Simulation summary

crystal & space group & case & functional & result \\
\hline
CuCdZn4O6 & Cm & - & SevenNet-l3i5 (machine-learned potential) & min. optical phonon freq. at Γ (imag. as negative) 55.87 1/cm \\
hexagonal Be5Zn & P6/mmm & on the lattice of Be5Sc & vdW-DF-cx & mean density of states in a window of roughly ±0.2 eV centred on EF 0.176 states/eV per atom \\